First-principles data

| formula | space group | method | result |
|---|---|---|---|
| cubic Laves phase SrPd2 | - | DFT-r2SCAN | d_NN(Pd–Pd) 2.78 Å; NN Sr–Pd separation 3.26 Å |
| TbTmS4 | Cm, no. 8 | DFT-r2SCAN | d_NN(S–S) 2.07 Å; NN Tm–S separation 2.69 Å; NN Tb–S separation 2.74 Å |
| C8H11BO4 | P-1, no. 2 | r2SCAN+rVV10 | NN H–O separation 0.97 Å; NN C–H separation 1.08 Å; NN C–O separation 1.35 Å; NN B–O separation 1.36 Å; d_NN(C–C) 1.39 Å |
| Rh2CoAl | Fm-3m | DFT-r2SCAN | NN Rh–Al separation 2.57 Å; NN Rh–Co separation 2.57 Å |
| ordered Ta0.25Nb0.75Se2 | R-3m, no. 166 | r2SCAN+rVV10 | NN Ta–Se separation 2.59 Å; NN Nb–Se separation 2.60 Å |
| Nd2PdGa12 | P4/nbm, no. 125 | DFT-r2SCAN | d_NN(Ga–Ga) 2.45 Å; NN Pd–Ga separation 2.55 Å; NN Nd–Ga separation 3.18 Å |
| La12Ir5Pt2 | C2/m | DFT-r2SCAN | NN La–Ir separation 2.80 Å; NN La–Pt separation 2.91 Å |
| CaAg2(CO3)2 | P-3, no. 147 | r2SCAN+rVV10 | NN C–O separation 1.29 Å; NN Ag–O separation 2.30 Å; NN Ca–O separation 2.32 Å |
| NbRuRhPt | Pmmm | DFT-r2SCAN | NN Nb–Ru separation 2.72 Å; NN Rh–Pt separation 2.72 Å |
| Y2MnCrO6 | P21/c, no. 14 | r2SCAN+U | NN Mn–O separation 1.90 Å; NN Cr–O separation 1.96 Å; NN Y–O separation 2.25 Å |
| TlBaBiBr6 | P-31c, no. 163 | r2SCAN+rVV10 | NN Bi–Br separation 2.87 Å; NN Ba–Br separation 3.22 Å; NN Tl–Br separation 3.27 Å |
| Pd7InBi2P2 | I4/mmm, no. 139 | DFT-r2SCAN | NN Pd–P separation 2.31 Å; NN Pd–In separation 2.79 Å; NN Pd–Bi separation 2.85 Å |
| Na4Sn3F10 | C2/c, no. 15 | DFT-r2SCAN | NN Sn–F separation 2.03 Å; NN Na–F separation 2.24 Å |
| CeS3 | Cmcm, no. 63 | r2SCAN+rVV10 | d_NN(S–S) 2.05 Å; NN Ce–S separation 2.79 Å |
| Nb2VS4 | C2/m | DFT-r2SCAN | NN V–S separation 2.43 Å; NN Nb–S separation 2.44 Å |
| Ti2Ir2PdCuAl2 | P-4m2, no. 115 | DFT-r2SCAN | NN Ir–Al separation 2.63 Å; NN Ti–Cu separation 2.63 Å; NN Ti–Ir separation 2.63 Å; NN Pd–Al separation 2.66 Å |